Calculated properties

| Formula | System | Theory | Remark | QCC C_Q for Zn-67 [MHz] | η$_Q$ |
|---|---|---|---|---|---|
| amorphous Ga-Zn-O with Ga:Zn = 1:5 | Zn atom (with a share of the trapped electrons; neighbours O at 1.92, 1.99 and 2.26 Å; nearest metal Zn at 2.49 Å; 3.47 Å from the defect) at interstitial H (charge -1; as a hydroxyl; nearest metals Zn at 2.4 Å, Zn at 2.4 Å, Zn at 2.5 Å, Ga at 2.6 Å and Zn at 2.8 Å) | LAK on r2SCAN geometries | such values missed their lab check; a learned potential made the glass; metals trap two of the electrons, and in HSE06 such forms are almost never as stable as charge +1 | 32.4 | 0.34 |